formula  system  functional  remark  E_seg relative to a substitutional site in bulk NiSi2 (negative if bound) [eV]
Cl on a Si site at the Si-terminated NiSi2(111)/N-terminated TiN(111) coincidence interface  substituting for Si 1.1 Å from the interface plane, one solute atom per 0.88 nm², matched at 7:12 surface cells, rotated by 10.9°, TiN strained by -2.8% and -2.8%  r2SCAN  not checked against measurements; an idealized interface, with no sites tried inside the TiN  -1.15
substitutional B at a Si site of the coincidence interface joining Si-terminated NiSi2(111) to O-terminated alpha-quartz SiO2(0001)  most compressed Si site, solute density 1/0.88 nm⁻², coincidence cell 7:4, twist 19.1°, ε(SiO2) = 2.4%, 2.4%  r2SCAN  not checked against measurements; an idealized interface, with no sites tried inside the SiO2; the partner has distorted  -0.23
titanium substituted for silicon at the Σ11 (113)[1-10] symmetrical tilt grain boundary in fluorite-structured NiSi2  replacing Si at the most open boundary site, coverage of one solute atom per 0.72 nm²  r2SCAN  not checked against measurements; the solute relaxes over 1 Å off that site  -0.16